Computed values

r²SCAN+rVV10 gives LiCd2InSe2S2 (space group Pmc21) a magnetization M of 0.0 Bohr magnetons per atom.
r²SCAN+rVV10 predicts that Sn2TeSe (space group R-3m) has a magnetization M of 0.0 Bohr magnetons per atom.